Computed values

When Co16VLa2 (space group R3m, #160) is calculated with DFT-PBE, the calculated gap between occupied and unoccupied bands at the sampled k-points (may overestimate the band gap, reported as 0 below 0.1 eV) is 0.00 eV.

When FeMn5O8 (space group Cm, #8) is calculated with PBE+U, the calculated gap between occupied and unoccupied bands at the sampled k-points (may overestimate the band gap, reported as 0 below 0.1 eV) is 0.78 eV.

When Na2V9O19 (space group C2/m) is calculated with DFT (r2SCAN), the calculated gap between occupied and unoccupied bands at the sampled k-points (may overestimate the band gap, reported as 0 below 0.1 eV) is 0.00 eV.

When G-phase Al16Ni7Sc6 is calculated with DFT-PBE, the calculated gap between occupied and unoccupied bands at the sampled k-points (may overestimate the band gap, reported as 0 below 0.1 eV) is 0.00 eV.